SrAu4Ga (space group Cmcm); r²SCAN; cell volume per atom 20.7 Å^3/atom
CeGdO2S (space group P3m1); HSE; computed E_gap 2.73 eV
LaMgAuAl2 (space group Imm2); r²SCAN; Mg quadrupolar coupling constant CQ (absolute value) 4.55 MHz; highest Mg NQR frequency 1.24 MHz
Sr₂Zn₇In (space group P4̄m2, #115); r²SCAN; average net Bader charge per Sr atom 1.37 e; average net Bader charge per Zn atom -0.36 e; average net Bader charge per In atom -0.22 e
Ti₅TaNb₆ (space group Cmmm, #65); r²SCAN; ΔHf 0.07 eV atom⁻¹
Cs2GaAlSe4 (space group C2); r2SCAN+rVV10; EFG Vzz (Ga) -1.03 ×10²¹ V/m²; EFG asymmetry parameter η at the Ga site 0.01; Ga quadrupolar coupling constant CQ (absolute value) 4.27 MHz; highest Ga NQR frequency 2.14 MHz; EFG Vzz (Al) -0.22 ×10²¹ V/m²; EFG asymmetry parameter η at the Al site 0.02
NaPbLaBr₆ (space group P3̄1c, #163); r2SCAN shifted to the HSE06 gap+SOC; photon energy hν at the 1 per micron onset of direct absorption 3.87 eV; computed absorption onset relative to the band gap 0.37 eV; photon energy hν at the 10 per micron onset of direct absorption 4.06 eV; α at 589 nm (direct transitions only) 0.00 per μm; ideal solar cell efficiency for a 0.5 μm thick absorber with direct absorption only 0.1 %
Fe₃Si (space group P6₃/mmc, #194); r²SCAN; average Bader volume of Fe 10.8 Å³; average Bader volume of Si 13.5 Å³
K₃CaHAs₂O₈ (space group C2/m, #12); r²SCAN; effective hole mass parallel to b 2.0 m₀; hole effective mass mh* at 3° from [100] 4.5 m₀; hole effective mass mh* at 3° from the (001) normal 39 m₀
Rb₂SrF₄ (space group Pbca, #61); r²SCAN; ΔHf -3.41 eV atom⁻¹
LaHBrF (space group R3̄m, #166); r2SCAN+rVV10; occupation n_4p per Br atom 5.3; Br 4p-band center vs. VBM (occupied states) -1.21 eV; occupation n_2p per F atom 5.5; F 2p-band center vs. VBM (occupied states) -4.55 eV
Sm3Si2O6Cl5 (space group C2/m); r²SCAN; second-order elastic constant C11 130 GPa; second-order elastic constant C12 20.9 GPa; second-order elastic constant C13 49.4 GPa; second-order elastic constant C22 92.6 GPa; second-order elastic constant C23 5.3 GPa; second-order elastic constant C33 112 GPa
SrPtUO6 (space group P-31c); HSE; computed lowest direct bandgap 3.09 eV; computed band gap with SOC 2.87 eV; computed SOC-corrected minimum direct gap 2.87 eV
Bi₆VO₈(PO₄)₂ (space group C2, #5); r2SCAN+U; second-order elastic constant C46 -0.1 GPa
La₂Ag₂As₃ (space group C2/m, #12); r²SCAN; energy above the convex hull 54 meV atom⁻¹; E_coh 4.19 eV atom⁻¹; density ρ 7.00 g cm⁻³
Ru₂RhAl₃ (space group Cmmm, #65); r²SCAN; lightness in the CIE L*a*b* color space 65; CIE a* 2; CIE 1976 b* coordinate -6; CIELAB chroma C* 7